α-cristobalite SiO2(101) with 4.9 single silanols per nm², band of the antisymmetric deformation of CH3 bonded to O (2 modes per cell) at the reacting site after the step O-H* + SiMe3(OMe) → O-SiMe2(OMe)* + CH4, 1.6 nm² cell; DFT-PBEsol (remark: not checked against measurements; the product may have lower forms); infrared intensity (per cell, field normal to the surface): 1.2 km/mol
Si(100)-(2×1), with one H on each dimer atom, band of the bend of SiH bonded to three Si (16 modes per cell), 1.2 nm² cell; DFT-PBEsol (remark: not checked against measurements); infrared intensity (per cell, field normal to the surface): 1.0 km/mol
bare Ru(0001), band of the antisymmetric W-F stretch of F bonded to Ru and W (one mode per cell) at the reacting site after the step WF5* → WF4* + F* (earlier: WF6 dissociates at its bond to F), 1.0 nm² cell; rev-vdW-DF2 (remark: not checked against measurements; the product may have lower forms); infrared intensity (per cell, field normal to the surface): 0.0 km/mol
clean Ir(111), band of the skeletal bend at N bonded to two C, Hf and Ir (mixed with the skeletal bend at Hf bonded to three Ir and three N; the lower in wavenumber of 2 such; 2 modes per cell) at the reacting site after the step Hf(NMe2)4 → Hf(NMe2)3* + NMe2*, lateral cell size 1.0 nm²; r2SCAN+rVV10 (remark: not checked against measurements; the product may have lower forms); infrared intensity (per cell, field normal to the surface): 2.4 km/mol
adsorbate-free (-111) face of monoclinic-phase HfO2, band of the Mo-O stretch of O bonded to Mo (one mode per cell) at the reacting site after the step MoF6 → MoF5* + F*, lateral cell size 1.3 nm²; r2SCAN+rVV10 (remark: not checked against measurements; other bonds also changed, which the equation doesn't show; the product may have lower forms); infrared intensity (per cell, field normal to the surface): 7.1 km/mol
(0001) surface of β-Si3N4 bearing 6.0 NH2 and 6.0 NH per square nanometer, band of the C-H stretch of CH bonded to two C (5 modes per cell) at the reacting site after the step N-H* + SiPh(OMe)3 → N-SiPh(OMe)2* + MeOH, lateral cell size 1.5 nm²; DFT-PBEsol (remark: not checked against measurements; the product may have lower forms); infrared intensity (per cell, field normal to the surface): 8.5 km/mol
OH-terminated α-Al2O3(0001) with 15.3 bridging OH nm⁻², band of the bend of CH bonded to two C and Ru (mixed with the C-C stretch of CH bonded to two C and Ru; the 4th highest in wavenumber of 7 such; 2 modes per cell) at the reacting site after the step Ru(chd)(CO)3 → Ru(chd)(CO)2* + CO (chd = 1,3-cyclohexadiene), lateral cell size 1.4 nm²; rev-vdW-DF2 (remark: not checked against measurements; the product may have lower forms); infrared intensity (per cell, field normal to the surface): 2.0 km/mol
a-InGaZnO4 with 6.9 surface OH sites per nm², band of the bend of OH bonded to Al and In (the lower in wavenumber of 2 such; one mode per cell) at the reacting site before the step O-H* + O-AlCl2* → (O)2AlCl* + HCl (earlier: AlCl3 monomer binds at O-H and loses Cl as HCl), lateral cell size 1.2 nm²; r2SCAN+rVV10 (remark: not checked against measurements; one small patch, and a learned potential made the glass; other bonds also changed, which the equation doesn't show); infrared intensity (per cell, field normal to the surface): 120 km/mol